Computed values

Within HSE06+D3(BJ), Bi2Sb2Se3Te3 (R3m, rhombohedral) (R3m-type order, 0% pairs of dissimilar atoms) (remark: doubtful: it includes the strain energy of another functional's geometry) is found to have a ΔE relative to the R-3m ordered structure (0% unlike pairs) of 3.756 meV per atom.